Crystal & Method & Shortest nearest-neighbor distance across the interface [Å] & Interface dipole barrier [eV] \\
\hline
MgV2O6(001) covered by TiW(100) [bcc (100)] & r2SCAN+rVV10 & 1.92 & -0.880 \\